{"compound": "thermal ALD of MoSi2 on Si-terminated hexagonal MoSi2(10-11) from MoH2Cp2, then SiCl4, then H2", "system": "doses: 10 Pa for 2 s then 100 Pa for 10 s then 100 Pa for 10 s, with 5 s purges", "method": "a mean-field microkinetic model on optB88-vdW//rev-vdW-DF2 (worse than guessing on published processes)", "remark": "this model missed its lab check; growth from the precursor alone may be false; the model has no sink for the precursor's carbon, so any that stays limits growth; no growth of MoSi2; that may be false, as this functional puts deposition too far uphill", "net Mo GPC at 100 °C [atoms/nm²]": 0.00, "net Si GPC at 100 °C [atoms/nm²]": 0.00}
{"compound": "thermal ALD of Mo on Mo(111) from MoF6, then CH3OH", "system": "doses: 10 Pa for 2 s then 100 Pa for 10 s, with 5 s purges", "method": "a mean-field microkinetic model on rev-vdW-DF2 (worse than guessing on published processes)", "remark": "this model missed its lab check; saturation is unsure, as dense layers rebuild the surface; no growth of Mo; that may be false, as this functional puts deposition too far uphill", "net Mo GPC at 100 °C [atoms/nm²]": -0.011}